Sc5Al3 (I4/mmm), (100) surface, 6.5 Å film | r2SCAN | density of electronic states g(E) within roughly 0.2 eV on either side of the Fermi level: 1.374 states/eV per atom
tetragonal Hf₂Ni₂AlAs (I4̄2d) | HSE06 | C44: 87.10 GPa | isotropic Poisson ratio (VRH): 0.253 | v_L (polycrystal): 5.223 km/s | S-wave velocity of the polycrystalline material: 3.005 km/s | Debye temperature Θ_D from the average sound velocity: 388.9 K